monoclinic CsEu$_2$F$_7$ in C2/m, no. 12, (20$\bar{1}$) face
functional: r2SCAN+rVV10
E$_{surf}$: 0.49 J m-2

Ge3As4 in P-43m
functional: G₀W₀@HSE06 with spin-orbit coupling
signed inversion gap at the G0W0 level (negative when bands are inverted): 1.03 eV
class margin from G₀W₀ quasiparticle energies: 1.03 eV
lasting inversion energy from one-shot GW: 1.03 eV

Cs4Cu6PdHfF22 in C2/m
functional: a learned potential, on a structure that the potential relaxed and DFT didn't
MLIP-relaxed volume (no DFT relaxation): 16.38 Å³ per atom
MLFF formation energy E$_{form}$ of the MLFF-optimised structure without DFT re-optimisation: -2.443 eV/atom
MLIP energy above competing phases (MLIP-relaxed structure, no DFT relaxation): 3 meV per atom

tetragonal URuIr$_2$ in P4/mmm, no. 123
functional: derived from the RPA on the volume (on r2SCAN's orbitals)
density calculated in the random-phase approximation: 18.58 g cm⁻³